r²SCAN+rVV10 shifted to the HSE06 gap run on C18H10O3S3 in P-1, triclinic finished: direct absorption at 589 nm = 8.4 per μm
r²SCAN with HSE06 band edges run on Ba4O10Ti3 in Fmm2, orthorhombic, Ti interstitial, in the growth that favours it most (remark: further charges may be stable) finished: formation energy with Fermi level at valence band top (charge +4) = -9.83 eV